GaIn2N6Sc3 (space group P2/m)
functional: r2SCAN
remark: doubtful
mean electron mass: 0.24 electron masses

AuGaSTe (space group Cc)
functional: BLYP
mean electron mass: 0.50 electron masses

InAl5N4P2 (space group R3)
functional: HSE06
mean electron mass: 0.27 electron masses

LuNi4Sb4Y3 (space group P-43m)
functional: PBEsol
remark: doubtful: the gap is so narrow that the bands may be inverted
mean electron mass: 0.74 electron masses

AlO6Sc2Y (space group R3)
functional: LDA
remark: doubtful
mean electron mass: 2.00 electron masses

CuP2Sc3Te2 (space group P-4m2)
functional: PBEsol
remark: doubtful: the gap is so narrow that the bands may be inverted
mean electron mass: 0.86 electron masses

Ca2PN3 (space group Cmc21)
functional: r2SCAN
remark: doubtful
mean electron mass: 0.81 electron masses

BaBiI6K (space group P312)
functional: WC
remark: doubtful
mean electron mass: 1.08 electron masses

Br2FTl3 (space group Immm)
functional: PBEsol
mean electron mass: 0.29 electron masses

GeHfO8Sn2 (space group Cmm2)
functional: vdW-DF-cx
mean electron mass: 0.28 electron masses

BaMgO2 (space group P4/nmm)
functional: vdW-DF3-opt2
mean electron mass: 0.51 electron masses

K3Lu3Se2S4 (space group C2/m)
functional: r2SCAN
remark: doubtful
mean electron mass: 0.58 electron masses

KSbSr (space group P4/nmm)
functional: rVV10
mean electron mass: 0.21 electron masses

GeNiO6Pt (space group Cm)
functional: PBEsol
mean electron mass: 1.61 electron masses

O6PbSc2Ti (space group R3)
functional: LDA+U
mean electron mass: 3.33 electron masses

ordered Ba0.8Ca0.2Se (space group I4/mmm)
functional: LDA (VWN)
remark: doubtful
mean electron mass: 0.42 electron masses

Ga5InP6 (space group P3m1)
functional: r2SCAN
mean electron mass: 0.19 electron masses

GeK6PbSe6 (space group Cm)
functional: r2SCAN+D3(BJ)
mean electron mass: 0.58 electron masses

IrMgScSn (space group F-43m)
functional: MS0
mean electron mass: 0.27 electron masses

strontium arsenide (space group P-3m1)
functional: vdW-DF3-opt2
mean electron mass: 0.45 electron masses

BiS4Sb3Se2 (space group Cm)
functional: optPBE-vdW
mean electron mass: 0.21 electron masses

BaClPSr (space group R3m)
functional: GLLB-SC
mean electron mass: 0.54 electron masses

HfZr3Ir4As4 (space group P-43m)
functional: AM05
mean electron mass: 0.08 electron masses

Ba2O3Zn (space group Pnma)
functional: LDA
mean electron mass: 0.31 electron masses

Cu2HgBr3I (space group P1)
functional: GFN1-xTB (tight binding)
mean electron mass: 0.31 electron masses

Ag2YGaSe4 (space group I-4)
functional: r2SCAN
mean electron mass: 0.24 electron masses

ordered In0.2Ga0.2Al0.6P (space group R3m)
functional: PBEsol
mean electron mass: 0.35 electron masses

Be4SSe4Zn (space group I-4m2)
functional: EV93
mean electron mass: 0.47 electron masses

In5AlP4As2 (space group P3m1)
functional: LDA
remark: doubtful: the gap is so narrow that the bands may be inverted
mean electron mass: 0.03 electron masses

Br3CsK2 (space group P-3m1)
functional: HSE06
mean electron mass: 0.38 electron masses

Cl4I4PbSn3 (space group P1)
functional: rVV10
remark: doubtful: it relaxed to a cell whose proportions differ from the given one's by over 8%
mean electron mass: 0.40 electron masses

Ag3LiSe4Zr (space group P-43m)
functional: PBEsol
mean electron mass: 0.25 electron masses